DFT results

We ran r2SCAN on CsSnAsF6 (space group R3m) and found that its calculated band gap Eg is 4.56 eV.
We ran HSE06 on Ga3IrTeS2 (space group Cm) and found that its calculated band gap Eg is 1.97 eV.
When CaBiS2I (space group C2/m) is calculated with HSE06, the calculated band gap Eg is 2.41 eV.
When yttrium oxide bromide (space group P4/nmm) is calculated with GW (G0W0 from r2SCAN), the calculated band gap Eg is 6.78 eV.